DFT results

Task: estimate the LAK on r2SCAN geometries result for an In atom (neighbours O at 2.05, 2.11, 2.14, 2.22 and 2.23 Å; nearest metal In at 3.22 Å; 2.34 Å from the defect) at an O vacancy (charge +2; the missing O was bonded to 4 In; nearest metals In at 2.2 Å, In at 2.3 Å, In at 2.3 Å, In at 2.5 Å and In at 3.6 Å) in amorphous In-Ga oxide (In:Ga = 2:1) (remark: such values missed their lab check, which had only other elements; a learned potential made the glass; the sign means little, as η is near 1).
Answer: quadrupole coupling constant C_Q of ¹¹⁵In -295 MHz and EFG tensor asymmetry 0.95

Q: What does r2SCAN+rVV10//rev-vdW-DF2 give for *CH₃CHNCH₃ → *CH₃CNCH₃ + *H on Ni₂Al₃(101̄1) (Al-terminated) (remark: the same calculation in rev-vdW-DF2 missed its lab check)?
A: The reaction barrier measured from the adsorbed reactant is 0.58 eV and the energy of the activated complex relative to the reactant in the gas phase is -1.84 eV.

Task: estimate the r²SCAN result for Mo substituting for Ni at the Σ5 (310)[001] symmetric tilt grain boundary in NiAl with the CsCl structure (1 solute atom per 0.78 nm²) (remark: not checked against measurements; the host has moments that may be an artifact).
Answer: solute segregation energy to the free surface of NiAl, substitutional bulk reference, most favourable site on either fracture surface (negative favours segregation) -0.68 eV

Task: estimate the r²SCAN result for an O atom (bonded to 2 In and 1 Ga; 3.34 Å from the defect) at an O vacancy (charge +2; the missing O was bonded to 1 In and 2 Ga; nearest metals Ga at 1.7 Å, Ga at 2.2 Å, In at 2.3 Å, Zn at 3.1 Å and In at 3.3 Å) in amorphous In-Ga-Zn oxide (In:Ga:Zn = 2:1:1) (remark: such values missed their lab check; a learned potential made the glass; includes a lasting rearrangement of the glass).
Answer: ¹⁷O C_Q 5.35 MHz and EFG tensor asymmetry 0.32

Q: What does HSE06 ΔSCF on r2SCAN+rVV10 geometries give for a Si atom (in Cl5Si2; bonded to 3 Cl and Si) of the adsorbed product of the step O-H* + Si2Cl6 → O-Si(SiCl3)Cl2* + HCl (SiCl3 = trichlorosilyl) on hydroxylated SnO₂(110) surface of rutile carrying 4.7 terminal plus 4.7 bridging OH per nm² (adsorption density 0.78 nm⁻²) (remark: not checked against measurements; the product may have lower forms)?
A: The Si 2p3/2 binding energy minus that of Si bonded to 3 Cl and Si in gaseous Si₂Cl₆ is -1.21 eV.

Task: estimate the PBEsol (partly with r2SCAN force constants) + T-matrix and Boltzmann transport result for B on P's site in zinc-blende AlP [F-43m] (neutral, 2 unpaired electrons, 1e20 defects/cm³) (remark: the same calculation in r2SCAN missed its lab check; leaves out scattering by the defect's spin or reorientation; rough, as its electronic state depends on the k-points).
Answer: mean phonon-defect scattering rate τ⁻¹ at 1 THz from the mass perturbation VM alone 0.022 ns⁻¹, mean phonon-defect scattering rate τ⁻¹ at 1.5 THz from the mass perturbation VM alone 0.12 ns⁻¹, mean phonon-defect scattering rate τ⁻¹ at 2 THz from the mass perturbation VM alone 0.41 ns⁻¹, mean phonon-defect scattering rate τ⁻¹ at 3 THz from the mass perturbation VM alone 3.3 ns⁻¹, mean phonon-defect scattering rate τ⁻¹ at 4 THz from the mass perturbation VM alone 14 ns⁻¹ and mean phonon-defect scattering rate τ⁻¹ at 6 THz from the mass perturbation VM alone 39 ns⁻¹

Task: estimate the optB86b-vdW result for the ZrSSe-on-ZrS₂ bilayer, AbC AbC stacked, with the ZrSSe layer ordered S-Zr-Se upward (stacking sequence read from the bottom up, capital letters denote anions, lattice-matched by strain) (remark: not checked against measurements).
Answer: ΔV (top vacuum − bottom vacuum) -8.7 mV, wavenumber of the rigid-layer shear mode 19.6 1/cm and LB mode frequency (rigid-layer approximation) 39.0 1/cm

Q: What does r²SCAN give for gold-site scandium in cubic purple plague [Fm3̄m] (remark: not checked against measurements)?
A: The heat of solution of scandium (references: bulk Sc and bulk Au) is 3.10 eV.